DFT results

Fr2RbCuF6 (Fm-3m, no. 225) by r²SCAN => Vzz at the Fr nucleus 0.00 ×10²¹ V/m², Vzz at the Rb nucleus 0.008 ×10²¹ V/m², EFG asymmetry (Rb) 0.00, Rb quadrupolar coupling constant CQ (absolute value) 0.026 MHz, maximum rubidium nuclear quadrupole resonance (NQR) frequency 0.013 MHz, Vzz at the Cu nucleus 0.00 ×10²¹ V/m²
La6Sb2As3Se (C2/m, no. 12) by r²SCAN+rVV10 => Vzz at the Sb nucleus 0.75 ×10²¹ V/m², EFG asymmetry (Sb) 0.41, Sb quadrupolar coupling constant CQ (absolute value) 9.91 MHz, maximum antimony nuclear quadrupole resonance (NQR) frequency 2.88 MHz, Vzz at the Se nucleus -1.96 ×10²¹ V/m², EFG asymmetry (Se) 0.01
Nb2VRu (P4/mmm, no. 123) by r²SCAN => Vzz at the Nb nucleus 2.05 ×10²¹ V/m², EFG asymmetry (Nb) 0.33, Nb quadrupolar coupling constant CQ (absolute value) 15.8 MHz, maximum niobium nuclear quadrupole resonance (NQR) frequency 2.61 MHz, Vzz at the V nucleus -2.12 ×10²¹ V/m², EFG asymmetry (V) 0.00
ScHfZr4 (Immm, no. 71) by r²SCAN => Vzz at the Sc nucleus -1.01 ×10²¹ V/m², EFG asymmetry (Sc) 0.13, Sc quadrupolar coupling constant CQ (absolute value) 5.36 MHz, maximum scandium nuclear quadrupole resonance (NQR) frequency 1.15 MHz, Vzz at the Hf nucleus -0.82 ×10²¹ V/m², EFG asymmetry (Hf) 0.72
K3AgF6 (P21/c) by r²SCAN => Vzz at the Ag nucleus 0.59 ×10²¹ V/m², EFG asymmetry (Ag) 0.62
La2RuSn2 (C2/m, no. 12) by r²SCAN => Vzz at the Ru nucleus -4.79 ×10²¹ V/m², EFG asymmetry (Ru) 0.68, Ru quadrupolar coupling constant CQ (absolute value) 53.3 MHz, maximum ruthenium nuclear quadrupole resonance (NQR) frequency 14.9 MHz
InCl3 (C2/m) by r²SCAN+rVV10 => Vzz at the In nucleus 0.96 ×10²¹ V/m², EFG asymmetry (In) 0.08, In quadrupolar coupling constant CQ (absolute value) 18.0 MHz, maximum indium nuclear quadrupole resonance (NQR) frequency 2.99 MHz
MgTlBi (Pnma, no. 62) by r²SCAN+rVV10 => Vzz at the Mg nucleus 0.22 ×10²¹ V/m², EFG asymmetry (Mg) 0.56, Mg quadrupolar coupling constant CQ (absolute value) 1.06 MHz, maximum magnesium nuclear quadrupole resonance (NQR) frequency 0.300 MHz, Vzz at the Tl nucleus -2.10 ×10²¹ V/m², EFG asymmetry (Tl) 0.49
Fe2Pd6B (Fm-3m) by r²SCAN => Vzz at the B nucleus 0.01 ×10²¹ V/m²
Ba2Ir3ZnSn4 (P-4m2, no. 115) by r²SCAN => Vzz at the Ba nucleus 4.80 ×10²¹ V/m², EFG asymmetry (Ba) 0.60, Ba quadrupolar coupling constant CQ (absolute value) 27.4 MHz, maximum barium nuclear quadrupole resonance (NQR) frequency 14.5 MHz
Sc2SnP (R-3m, no. 166) by r²SCAN => Vzz at the Sc nucleus -0.15 ×10²¹ V/m², EFG asymmetry (Sc) 0.00, Sc quadrupolar coupling constant CQ (absolute value) 0.813 MHz, maximum scandium nuclear quadrupole resonance (NQR) frequency 0.174 MHz, Vzz at the Sn nucleus -31.8 ×10²¹ V/m², EFG asymmetry (Sn) 0.00
Y2PS (P4/mmm, no. 123) by r²SCAN => Vzz at the P nucleus 0.39 ×10²¹ V/m², EFG asymmetry (P) 0.00, Vzz at the S nucleus -0.83 ×10²¹ V/m², EFG asymmetry (S) 0.00, S quadrupolar coupling constant CQ (absolute value) 1.39 MHz, maximum sulfur nuclear quadrupole resonance (NQR) frequency 0.696 MHz
Li4Ca3Ge2N6 (C2/m, no. 12) by r²SCAN => Vzz at the Li nucleus 0.20 ×10²¹ V/m², EFG asymmetry (Li) 0.19, Li quadrupolar coupling constant CQ (absolute value) 0.196 MHz, maximum lithium nuclear quadrupole resonance (NQR) frequency 0.098 MHz, Vzz at the Ge nucleus -10.9 ×10²¹ V/m², EFG asymmetry (Ge) 0.87
RbTlVCl4 (I4mm) by r²SCAN+U+rVV10 => Vzz at the V nucleus -1.22 ×10²¹ V/m², EFG asymmetry (V) 0.00, V quadrupolar coupling constant CQ (absolute value) 1.54 MHz, maximum vanadium nuclear quadrupole resonance (NQR) frequency 0.329 MHz
RbCeZnTe3 (Cmcm, no. 63) by r²SCAN+rVV10 => Vzz at the Rb nucleus 0.21 ×10²¹ V/m², EFG asymmetry (Rb) 0.92, Rb quadrupolar coupling constant CQ (absolute value) 0.667 MHz, maximum rubidium nuclear quadrupole resonance (NQR) frequency 0.378 MHz, Vzz at the Zn nucleus -3.26 ×10²¹ V/m², EFG asymmetry (Zn) 0.37
Rh6IrPd (P4/mmm, no. 123) by r²SCAN => Vzz at the Pd nucleus -0.43 ×10²¹ V/m², EFG asymmetry (Pd) 0.00, Pd quadrupolar coupling constant CQ (absolute value) 6.78 MHz, maximum palladium nuclear quadrupole resonance (NQR) frequency 2.04 MHz